crystal; case; theory; remark; standard deviation of the whole ESR pattern from In, Ga and H hyperfine splittings [mT]; standard deviation of the whole ESR pattern from In, Ga and H hyperfine splittings (without the nucleus that adds most) [mT]; participation ratio of the spin (as a share of a cell of about 170 atoms)
InGaZnO4 in a low-density amorphous state at 5.24 g/cm³; "O vacancy (charge +1; the missing O was bonded to 2 In, 1 Ga and 1 Zn; nearest metals Ga at 1.8 Å, Zn at 2.3 Å, In at 2.4 Å, In at 3.1 Å and Ga at 3.7 Å)"; LAK on r²SCAN geometries; "not checked against measurements; a learned potential made the glass; this form is never the stable one in HSE06"; 84.5; 24.1; 0.038